Formula	Symmetry	System	Functional	Remark	Result	observed
InGaAs2	Pmn21	-	PBE	doubtful: the gap is so narrow that the bands may be crossed or inverted	theoretical smallest direct gap 0.060 eV	Ga0.5In0.5As (alloy, F-43m): band gap 0.81 eV
BaCaSi4	C2221	+2.25% (010) biaxial strain, out-of-plane dimension fixed	vdW-DF2	-	theoretical band gap 0.00 eV	-